r2SCAN meta-GGA run on YPd2AgGa2 (#164) finished: ρ = 8.490 g/cm³, ⟨d_NN⟩ = 2.692 angstrom, cell length a = 4.390 angstrom, c lattice constant = 6.434 angstrom, average distance from the Ag site to its 14 nearest neighbors = 2.921 angstrom